Calculated properties

| Formula | System | Method | Remark | Result |
|---|---|---|---|---|
| the reaction (CH3)3CNH* + O* → (CH3)3CN* + OH* on Mo(110) | - | RPBE//rev-vdW-DF2 | - | reaction barrier referenced to the separately adsorbed reactants 1.05 eV |
| monoclinic HfO2 | vanadium-for-Hf substitution, ground-state configuration in each charge state | DD-r2SCAN | not checked against measurements | relaxation volume ΔV_rel of the 0 charge state -5.7 Å^3 |
| gas-phase ion-pair formation e⁻ + RuCpEt(CO)2 → RuCpEt(CO)⁻ (rearranged) + CO⁺ + e⁻ | - | PBE0-D3(BJ)//ωB97X-D3(BJ) | not checked against measurements | thermodynamic threshold (T = 0 K) 14.94 eV |
| single Mn adatom at a close-packed step of Cu(100) | - | transition-state theory on RPBE with r2SCAN+rVV10's prefactor | the same calculation in r2SCAN+rVV10 missed its lab check on barriers | jump rate per path parallel to the step at its foot, 25 °C 6.6e+07 s⁻¹; jump rate per path parallel to the step at its foot, 100 °C 5.8e+08 s⁻¹; jump rate per path parallel to the step at its foot, 250 °C 6.8e+09 s⁻¹; jump rate per path parallel to the step at its foot, 400 °C 2.7e+10 s⁻¹ |